Simulation summary

crystal  system  method  remark  lg of the substrate-to-substrate uptake rate ratio, Mo(110) divided by SiOCH, T = 250 °C
bare Mo(110) versus methylated amorphous SiO2 (a model of SiOCH), with 2.8 Si-CH3 and 1.4 OH per nm²  initial uptake of MoCl5 after the inhibitor butanal (100 Pa; a full layer wherever it stays), precursor partial pressure 10 Pa  transition-state theory on r2SCAN+rVV10 (no better than guessing on published processes)  this method missed its lab check on sticking probabilities; first steps on ideal surfaces, not a film's selectivity; one patch of a glass that a learned potential made; the slab may have a lower form; this approach missed its lab check on selectivity; uptake on Mo(110) is rough  2.8